FrRb2Ag3Sb2 (space group R-3m) was studied in r²SCAN, where its volume per atom equals 35.3 Å³ per atom. Rh3Zn2Sb (space group P-3m1) (+1% uniaxial strain along [11-20]) was studied in r²SCAN, where its volume per atom equals 14.5 Å³ per atom. LiNaS (space group F-43m) was studied in mBEEF, where its volume per atom equals 19.1 Å³ per atom. Rb2KTlI4 (space group P2/m) (+1.2% uniaxial strain along [100]) was studied in PBEsol, where its volume per atom equals 45.2 Å³ per atom.